{"compound": "monoclinic Ag2CrInO4", "space_group": "C2/m", "method": "r2SCAN", "remark": "not the ground state", "electron effective mass [mₑ]": 0.48}
{"compound": "trigonal Pb2CaS3", "space_group": "P-3m1", "method": "GLLB-SC", "remark": "doubtful", "electron effective mass [mₑ]": 0.29}
{"compound": "rhombohedral Cu2TeI6", "space_group": "R-3", "method": "rVV10", "electron effective mass [mₑ]": 0.33}
{"compound": "monoclinic Fr2Cs3RbH6", "space_group": "Cm", "method": "PBEsol", "remark": "doubtful", "electron effective mass [mₑ]": 0.42}
{"compound": "hexagonal KInO2", "space_group": "P63/mmc", "method": "HSE06", "electron effective mass [mₑ]": 0.32}
{"compound": "orthorhombic AuNCO", "space_group": "Cmcm", "method": "PBEsol+D3(BJ)", "electron effective mass [mₑ]": 0.78}
{"compound": "AgMg2GaS4", "space_group": "I-42m", "method": "r2SCAN", "electron effective mass [mₑ]": 0.24}
{"compound": "rhombohedral NaAu2AlF6", "space_group": "R-3", "method": "HSE06", "electron effective mass [mₑ]": 0.53}
{"compound": "hexagonal KBeP", "space_group": "P-6m2", "method": "PBEsol", "electron effective mass [mₑ]": 0.50}
{"compound": "monoclinic ZnGa2S2Te2", "space_group": "C2", "method": "r2SCAN+D3(BJ)-ATM", "electron effective mass [mₑ]": 0.25}
{"compound": "rhombohedral NaAl2BiO6", "space_group": "R3", "method": "PBEsol", "electron effective mass [mₑ]": 0.34}
{"compound": "CsLiSO4", "space_group": "F-43m", "method": "r2SCAN", "electron effective mass [mₑ]": 0.60}
{"compound": "hexagonal SrCdOSe", "space_group": "P63mc", "method": "HSE06", "electron effective mass [mₑ]": 0.21}
{"compound": "tetragonal AgHg2GaTe4", "space_group": "I-42m", "method": "HSE06", "electron effective mass [mₑ]": 0.04}
{"compound": "orthorhombic CsK2LiCl4", "space_group": "Cmmm", "method": "rev-vdW-DF2", "electron effective mass [mₑ]": 0.44}
{"compound": "CdPb3S3Se", "space_group": "R3m", "method": "PBEsol", "electron effective mass [mₑ]": 0.58}
{"compound": "tetragonal BaSn2S3", "space_group": "I4/mmm", "method": "PBEsol", "remark": "doubtful: the gap is so narrow that the bands may be inverted", "electron effective mass [mₑ]": 0.11}
{"compound": "tetragonal GaAl4N5", "space_group": "I-4", "method": "optPBE-vdW", "remark": "doubtful", "electron effective mass [mₑ]": 0.28}
{"compound": "orthorhombic Ca4SiGeO8", "space_group": "F222", "method": "PBEsol", "electron effective mass [mₑ]": 0.44}
{"compound": "tetragonal AgIn4AlSe8", "space_group": "P-42m", "method": "PBEsol+U", "electron effective mass [mₑ]": 0.11}
{"compound": "trigonal Mg2Cd4SeTe5", "space_group": "P3m1", "method": "GAM", "electron effective mass [mₑ]": 0.09}
{"compound": "monoclinic RbKCaPbO4", "space_group": "P2/m", "method": "r2SCAN", "electron effective mass [mₑ]": 0.37}
{"compound": "Ca2AuN", "space_group": "R-3m", "method": "PBEsol", "remark": "doubtful", "electron effective mass [mₑ]": 0.13}
{"compound": "monoclinic Ag2HgSnS2Te2", "space_group": "C2", "method": "HSE06", "electron effective mass [mₑ]": 0.08}
{"compound": "tetragonal MnZnS2", "space_group": "P-4m2", "method": "rVV10", "electron effective mass [mₑ]": 0.27}
{"compound": "TiSi5C6", "space_group": "P3m1", "method": "PBEsol", "electron effective mass [mₑ]": 1.20}
{"compound": "monoclinic InAl2SeS2", "space_group": "C2/m", "method": "LDA", "remark": "doubtful", "electron effective mass [mₑ]": 0.35}
{"compound": "Mg4CdZnO6", "space_group": "P-3m1", "method": "HLE16", "electron effective mass [mₑ]": 0.58}
{"compound": "Zn3AsBr2Cl", "space_group": "Pm", "method": "LDA", "electron effective mass [mₑ]": 0.17}
{"compound": "CsKAuP", "space_group": "Ama2", "method": "PBEsol", "electron effective mass [mₑ]": 0.63}
{"compound": "tetragonal Na2SbO3F", "space_group": "I4mm", "method": "r2SCAN", "electron effective mass [mₑ]": 0.41}
{"compound": "monoclinic Na2TlInCl4", "space_group": "P2/m", "method": "r2SCAN+rVV10", "remark": "doubtful", "electron effective mass [mₑ]": 0.62}